Computed values

Within r²SCAN, Ta5Cu (space group No. 12) is found to have a D(EF) with spin-orbit interaction of 0.81 per eV per atom and a spin-orbit-corrected cohesive energy E_coh of 6.84 eV per atom.